First-principles data

* Sc2CCl2 [R-3m]: r2SCAN+rVV10 magnetic moment 0.00 μB per atom
* Cs2Sn2O3 [Pmmn]: r2SCAN+rVV10 magnetic moment 0.00 μB per atom
* HfSiS [No. 129]: r²SCAN magnetic moment 0.00 μB per atom
* CsCd [R-3m]: r2SCAN+rVV10 magnetic moment 0.00 μB per atom
* Au2WTe4 [No. 121]: r2SCAN+rVV10 magnetic moment 0.00 μB per atom
* LaPoF [P63/mmc]: r2SCAN+rVV10 magnetic moment 0.00 μB per atom
* strontium dibromide [No. 61]: r2SCAN+rVV10 magnetic moment 0.00 μB per atom
* BaNi2Si2 [I4/mmm]: r2SCAN+rVV10 magnetic moment 0.00 μB per atom
* Ag2ZnBr4 [Fd-3m]: r2SCAN+rVV10 magnetic moment 0.00 μB per atom
* BaLu2Rh6 [No. 164]: PBE magnetic moment 0.00 μB per atom
* Ba2UO5 [No. 62]: r²SCAN magnetic moment 0.00 μB per atom
* Zr2Al5Sn [P4/mmm]: r²SCAN magnetic moment 0.00 μB per atom
* Ba2La5Cu12 [No. 166]: r²SCAN magnetic moment 0.00 μB per atom
* ZnInIO6 [No. 149]: r2SCAN+rVV10 magnetic moment 0.00 μB per atom
* Th21As4O36 [P-6]: r²SCAN magnetic moment 0.00 μB per atom
* Lu2CoGa8 [P4/mmm]: r²SCAN magnetic moment 0.00 μB per atom
* RbYZnTe3 [No. 63]: r2SCAN+rVV10 magnetic moment 0.00 μB per atom
* lithium selenate [No. 122]: r²SCAN magnetic moment 0.00 μB per atom
* MgPt3O6 [No. 65]: r²SCAN magnetic moment 0.00 μB per atom
* epsilon-Ti2N [P42/mnm]: r²SCAN magnetic moment 0.00 μB per atom
* BaSrO2 [P4/nmm]: r²SCAN magnetic moment 0.00 μB per atom
* LaPtInSn2 [No. 129]: PBEsol magnetic moment 0.00 μB per atom
* caesium hexafluoroantimonate [No. 148]: r2SCAN+rVV10 magnetic moment 0.00 μB per atom
* PdPb2 [No. 140]: r2SCAN+rVV10 magnetic moment 0.00 μB per atom